We ran LAK on r2SCAN geometries on a Ga atom (bonded to 4 O; 3.64 Å from the defect) at an O vacancy with one H 2.8 Å away (charge -1; as H on metal; the missing O was bonded to 2 Ga and 1 Zn; the metals nearest to the vacant site are Ga at 1.5 Å, Ga at 1.5 Å, Zn at 2.6 Å, Ga at 3.5 Å and Zn at 3.5 Å) in gallium zinc oxide (amorphous, 2 Ga per 1 Zn) (remark: such values missed their lab check; a learned potential made the glass; metals trap two of the electrons) and found that its quadrupole coupling C_Q of ⁷¹Ga is 12.6 MHz. We ran DFT (r2SCAN) on a Ga atom (bonded to 4 O; 3.88 Å from the defect) at interstitial H (charge -1; as a hydroxyl; nearest metals Ga at 2.3 Å, Zn at 2.4 Å, Ga at 2.6 Å, Ga at 3.1 Å and Zn at 3.2 Å) in gallium zinc oxide (amorphous, 5 Ga per 1 Zn) (remark: such values missed their lab check; a learned potential made the glass; metals trap two of the electrons) and found that its quadrupole coupling C_Q of ⁷¹Ga is 16.1 MHz and its field-gradient asymmetry η is 0.32. We ran HSE06 on r2SCAN geometries on a Ga atom (bonded to 5 O; to 4 O without the defect; 3.36 Å from the defect) at an O vacancy with one H 3.6 Å away (charge -1; as H on metal; the missing O was bonded to 1 In and 2 Ga; the metals nearest to the vacant site are In at 1.5 Å, Ga at 1.7 Å, In at 2.5 Å, Ga at 3.0 Å and Ga at 3.3 Å) in amorphous In-Ga oxide (In:Ga = 1:2) (remark: such values missed their lab check; a learned potential made the glass; metals trap two of the electrons, and in HSE06 such forms are almost never as stable as charge +1) and found that its quadrupole coupling C_Q of ⁷¹Ga is -18.5 MHz. When a Ga atom (bonded to 6 O; 3.46 Å from the defect) at interstitial H (charge -1; as a hydroxyl; nearest metals Ga at 2.4 Å, Ga at 2.5 Å, Ga at 2.6 Å, Ga at 3.0 Å and In at 3.1 Å) in amorphous multicomponent oxide with In, Ga and Zn cations in a mole ratio of 1:4:1 is calculated with LAK on r2SCAN geometries (remark: such values missed their lab check; a learned potential made the glass; metals trap two of the electrons, and in HSE06 such forms are almost never as stable as charge +1), the quadrupole coupling C_Q of ⁷¹Ga is -24.4 MHz. When a Ga atom (bonded to 4 O; 3.19 Å from the defect) at an O vacancy (charge +2; the missing O was bonded to 1 In and 2 Ga; nearest metals In at 2.2 Å, Ga at 2.4 Å, Ga at 3.2 Å, In at 3.7 Å and Ga at 3.8 Å) in amorphous In-Ga-Zn oxide (In:Ga:Zn = 3:2:1) is calculated with DFT (r2SCAN) (remark: such values missed their lab check; a learned potential made the glass), the quadrupole coupling C_Q of ⁷¹Ga is 21.5 MHz and the field-gradient asymmetry η is 0.52. When a Ga atom (bonded to 4 O; 2.94 Å from the defect) at an O vacancy holding one H (charge -1; as H on metal; the missing O was bonded to 4 In; nearest metals In at 2.1 Å, In at 2.2 Å, In at 2.3 Å, In at 2.4 Å and Ga at 2.7 Å) in amorphous In-Ga oxide (In:Ga = 2:1) is calculated with LAK on r2SCAN geometries (remark: such values missed their lab check; a learned potential made the glass; it may ionize in a larger cell; metals trap two of the electrons, and in HSE06 such forms are almost never as stable as charge +1), the quadrupole coupling C_Q of ⁷¹Ga is 21.2 MHz. We ran DFT (r2SCAN) on a Ga atom (bonded to 4 O; 3.42 Å from the defect) at an O vacancy with one H 2.7 Å away (charge -1; as H on metal; the missing O was bonded to 1 In and 3 Zn; the metals nearest to the vacant site are In at 1.4 Å, Zn at 2.2 Å, Zn at 2.4 Å, Zn at 3.0 Å and In at 3.2 Å) in InGaZnO4 (amorphous) (remark: such values missed their lab check; a learned potential made the glass; metals trap two of the electrons, and in HSE06 such forms are almost never as stable as charge +1; includes a lasting rearrangement of the glass) and found that its quadrupole coupling C_Q of ⁷¹Ga is 9.5 MHz and its field-gradient asymmetry η is 0.12. We ran DFT (r2SCAN) on a Ga atom (bonded to 4 O at 1.84 to 1.88 Å) (the higher in coupling of 2 such) in indium gallium oxide (amorphous, 1 In per 5 Ga) (melt-quench model no. 8, without defects) (remark: such values missed their lab check; a learned potential made the glass) and found that its quadrupole coupling C_Q of ⁷¹Ga is 10.8 MHz and its field-gradient asymmetry η is 0.75.